Computed values

According to rev-vdW-DF2, SiI3CH3 adsorbed on Si-terminated ZrSi2(021) (axes c < a < b) has a shortest I–Zr bond length between adsorbate and surface of 3.25 Å, a r(C–H) within the adsorbate of 1.10 Å, a r(C–Si) within the adsorbate of 1.87 Å and a longest Si–I bond in the adsorbed species of 2.51 Å.